According to PBEsol, a PdMnGe(10-10) slab in P-62m (film thickness 10.1 Å) has a magnetic moment per atom of 1.18 μB per atom.
According to PBEsol, a (11-20)-oriented film of manganese monoantimonide (MnSb) (thickness ≈ 8 Å, Ni substituted for the outermost Mn) has a magnetic moment per atom of 0.57 μB per atom.
At the PBE level, the (110) surface of IrNi2Au in Pmmm (4.3 Å film) (remark: doubtful) shows a magnetic moment per atom of 0.69 μB per atom.
At the rev-vdW-DF2 level, VHf2NbO8 in I-4 shows a magnetic moment per atom of 0.17 μB per atom.